Simulation summary

| Compound | Space group | Case | Functional | Result |
|---|---|---|---|---|
| O<sub>24</sub>TiV<sub>15</sub>(011) | No. 1 | top layer 4 O, then TiV<sub>3</sub> and, on the other side, top layer 4 O, then 4 V, 4 O, 4 V, 4 O, 4 O and 4 V | DFT (r2SCAN) | mean specific surface energy 1.39 J m⁻²; tensile surface stress averaged over both faces and all in-plane directions 0.6 N/m |
| η-Fe<sub>3</sub>NW<sub>3</sub>(110) | - | top layer a half layer of Fe, then 2 W and, on the other side, top layer a half layer of Fe, then W<sub>2</sub>Fe<sub>3</sub>N | DFT (r2SCAN) | mean specific surface energy 2.80 J m⁻²; tensile surface stress averaged over both faces and all in-plane directions 2.5 N/m |
| Mo2NiB2 | Immm | (001) surface, ending in Mo over Mo and, on the other side, ending in NiB2 over Mo | DFT (r2SCAN) | mean specific surface energy 3.65 J m⁻²; tensile surface stress averaged over both faces and all in-plane directions 3.2 N/m |
| Ag<sub>3</sub>F<sub>8</sub>Pd(01-12) | No. 166 | top layer F, then 2 Ag and, on the other side, top layer F, then 2 F | DFT (r2SCAN) | mean specific surface energy 0.49 J m⁻²; tensile surface stress averaged over both faces and all in-plane directions 0.8 N/m |
| AgMg<sub>4</sub>Zr(001) | No. 123 | top layer Mg, then Ag and, on the other side, top layer Mg, then Zr | DFT (r2SCAN) | mean specific surface energy 0.77 J m⁻²; tensile surface stress averaged over both faces and all in-plane directions 0.4 N/m |
| MnSi<sub>2</sub>(100) | No. 123 | top layer Mn, then 2 Si and, on the other side, top layer 2 Si, then Mn | DFT (r2SCAN) | mean specific surface energy 2.00 J m⁻²; tensile surface stress averaged over both faces and all in-plane directions -0.8 N/m |
| Fe<sub>3</sub>Pt(111) | No. 225 | top layer Fe, then Fe and Pt and, on the other side, top layer Fe, then Pt | DFT (r2SCAN) | mean specific surface energy 2.23 J m⁻²; tensile surface stress averaged over both faces and all in-plane directions 0.1 N/m |
| D022 Ga<sub>3</sub>Ta(001) | - | top layer TaGa, then 2 Ga and, on the other side, top layer 2 Ga, then TaGa | DFT (r2SCAN) | mean specific surface energy 1.36 J m⁻²; tensile surface stress averaged over both faces and all in-plane directions 3.9 N/m |
| Sc5Si2Te | I4/mcm | (101) surface, ending in Sc over Sc and Si and, on the other side, ending in Sc over Si | DFT (r2SCAN) | mean specific surface energy 1.34 J m⁻²; tensile surface stress averaged over both faces and all in-plane directions 0.7 N/m |
| BiNiSe(110) | No. 198 | top layer Bi, then Bi and, on the other side, top layer BiNiSe, then Ni | DFT (r2SCAN) | mean specific surface energy 0.60 J m⁻²; tensile surface stress averaged over both faces and all in-plane directions 0.2 N/m |
| Ca2MnTaO6 | P21/m | (010) surface, ending in Ca2O2 over 2 O and, on the other side, ending in 2 O over MnTa | r²SCAN+U | mean specific surface energy 1.32 J m⁻²; energy of filled surface states above the top of the valence band 0.12 eV; tensile surface stress averaged over both faces and all in-plane directions 1.8 N/m |
| Cu2In2SeS3 | C2 | (20-1) surface, ending in Cu over Se and, on the other side, ending in S over In | DFT (r2SCAN) | mean specific surface energy 0.50 J m⁻²; tensile surface stress averaged over both faces and all in-plane directions 0.1 N/m |